According to r2SCAN, Mg5Au6Ga (space group Immm) has a reflectivity for light of wavelength 450 nm of 85 %, a reflectivity for light of wavelength 550 nm of 86 %, a reflectivity for light of wavelength 633 nm of 85 % and a reflectivity for light of wavelength 650 nm of 84 %.